Calculated properties

compound  space group  case  theory  result
Al2PAs  Pmn21  -  rev-vdW-DF2  mean atomic volume 22 Å³/atom
L10 PtZn  P4/mmm, tetragonal  biaxially strained by -1% in the (001) plane  LDA  mean density of states in a window of roughly ±0.2 eV centred on E_F 0.216 states/eV per atom; Fermi velocity averaged over the Fermi surface 11.61 10⁵ m/s; strain energy per atom 1.636 meV per atom
hexagonal Al1 B1 P2  P-6m2, hexagonal  at 3 GPa  PBE+D3(BJ)  relative change in volume ΔV/V_0 -9.094 %
trigonal Cd1 S2 Zn1  P3m1, trigonal  biaxially strained by -4.5% in the (0001) plane  PET-OMat-S (machine-learned potential)  mean atomic volume 22 Å³/atom